DFT results

Within DFT-r2SCAN, interstitial O2 in a-InGaZnO with In:Ga:Zn = 2:1:3 (remark: a learned potential made the glass; not checked against measurements, and a related check on crystals missed) is found to have a standard deviation over sites beside voids of the effective correlation energy U of 0.29 eV.